monoclinic BiSc₃Te₅Se (space group P2₁/m) | MACE-MPA-0 (machine-learned potential) | min. optical phonon freq. at Γ (imag. as negative): 23.79 cm⁻¹
triclinic C₁₀H₄N₂S₂ (space group P1̄) | rVV10 | min. optical phonon freq. at Γ (imag. as negative): 61.29 cm⁻¹
monoclinic LiH₃NBr (space group P2₁) | MACE-MPA-0+D3(BJ) (machine-learned potential) | min. optical phonon freq. at Γ (imag. as negative): 47.31 cm⁻¹
monoclinic Hg₂Sr₂As₃ (space group C2/m) | SevenNet-l3i5 (machine-learned potential) | min. optical phonon freq. at Γ (imag. as negative): 26.39 cm⁻¹
CaZn2O3 (space group Immm) | rigid-ion Morse (force field) | min. optical phonon freq. at Γ (imag. as negative): -52.26 cm⁻¹
cubic V₃Ge (space group Pm3̄n), lattice parameters set to V₃Sn values | PET-OMat-S (machine-learned potential) | min. optical phonon freq. at Γ (imag. as negative): 105.0 cm⁻¹
orthorhombic PdCo₃ (space group Imm2) | MACE-MPA-0 (machine-learned potential) | min. optical phonon freq. at Γ (imag. as negative): 100.5 cm⁻¹
tetragonal Cu₅Rh₃ (space group I4̄m2) | PET-OMat-S (machine-learned potential) | min. optical phonon freq. at Γ (imag. as negative): 100.8 cm⁻¹
Au2CuSnTe4 (space group I-42m) | DFT (PBEsol) | min. optical phonon freq. at Γ (imag. as negative): 38.41 cm⁻¹
monoclinic MoLaO₄ (space group C2/c) | MACE-MPA-0 (machine-learned potential) | min. optical phonon freq. at Γ (imag. as negative): 73.96 cm⁻¹
tetragonal Mn₄W₂GeSi (space group P4/mmm) | HSE12 | min. optical phonon freq. at Γ (imag. as negative): 138.8 cm⁻¹
rhombohedral Nb₃HfO₆ (space group R3̄) | PET-OMat-S (machine-learned potential) | min. optical phonon freq. at Γ (imag. as negative): 110.6 cm⁻¹